{"compound": "H-passivated Si(100)-2×1 surface made up of H–Si–Si–H dimers", "system": "band of the Si-H stretch of SiH bonded to three Si (2 modes per cell) at the reacting site after the step Si-H* + CoCp2 → Si-C5H5* + CoH(C5H5), slab model with a cell area of 1.2 nm²", "method": "r2SCAN+rVV10", "remark": "not checked against measurements; the product may have lower forms", "integrated IR absorption intensity per cell, polarised along the surface normal [km/mol]": 24}
{"compound": "anatase TiO2", "space_group": "I41/amd", "system": "N on O's site, net spin 1 μB at charge +2 and 0 μB at charge +1, in a metastable form at charge +2", "method": "HSE06", "remark": "one charge is never the lowest (negative U)", "total mass-weighted distortion ΔQ (+2/+1) [amu^½ Å]": 2.95, "maximum atomic displacement between charge states +2 and +1 [Å]": 0.26}
{"compound": "amorphous Ga2O3", "system": "O atom (bonded to 3 Ga; 2.74 Å from the defect) at an O vacancy (charge 0; the missing O was bonded to 3 Ga; nearest metals Ga at 1.4 Å, Ga at 1.5 Å, Ga at 2.8 Å, Ga at 3.2 Å and Ga at 3.3 Å)", "method": "r2SCAN", "remark": "not checked against measurements; a learned potential made the glass; with the core hole its sign may differ", "O 1s binding energy shift in the initial-state approximation, relative to the O mean in the pristine film [eV]": -0.13, "initial-state O 1s core-level shift (CLS) from the same atom's binding energy in the pristine structure [eV]": 0.07}
{"compound": "titanium carbide (TiC)", "space_group": "Fm-3m", "system": "La-for-Ti substitution (LaTi)", "method": "RPBE on r2SCAN geometries", "remark": "not checked against measurements", "dissolution energy of La with elemental bulk La and Ti as reference states [eV]": 6.83}
{"compound": "near-interface Hf-O bond in amorphous HfO2 on 1L WS2", "system": "2.2 Å into the amorphous HfO2 from interface 1, total charge 0, reaction: Hf-O + HF → Hf-F + H-O", "method": "HSE06+D3(BJ)", "remark": "one path at one site in one model; the start was held apart, and is no minimum; not checked against measurements", "energy of the initial state with respect to the neutral site plus free HF [eV]": 0.26}
{"compound": "niobium (Nb)", "space_group": "Im-3m", "system": "interstitial boron atom at the 1/2⟨111⟩ edge dislocation, slip vector 1/2⟨111⟩ on (110), line sense along ⟨112⟩, one defect per 8.0 Å of dislocation length", "method": "r2SCAN on PBEsol geometries", "remark": "this method missed its lab check in other metals", "Eb to the dislocation, positive if attractive [eV]": 0.86}
{"compound": "Si0.5Ge0.5(100)-(2×1), with one H on each dimer atom, then modified (added O: 3.3 per nm²)", "system": "recoil ejection of O from the surface, kick along the outward normal to the O atom, which has 2 O-Si bonds to the surface and lies 1.36 Å below the highest atom, 1.22 nm² cell at 0 K, one trajectory after a recoil of 12.35 eV", "method": "r2SCAN molecular dynamics", "F_restoring on O at t = 58.73 fs [eV/Å]": 0.55, "F_restoring on O at t = 80.17 fs [eV/Å]": -0.06}
{"compound": "adsorbed acetylacetonato complex Ir(CH2CH)(C2H4)(acac) on Ir(100)", "system": "acac: acetylacetonate", "method": "rev-vdW-DF2", "remark": "this method missed its lab check", "formation energy referenced to solid Ir and gas-phase CH4, H2O and H2 [eV]": 6.31}